crystal  case  method  remark  electron affinity χ [eV]
titanium tantalum oxide (TiTaO4)  (010) thin film, about 11 Å thick (on the ordered crystal's own axes), with S for the outermost O  HSE06 hybrid DFT  doubtful  4.82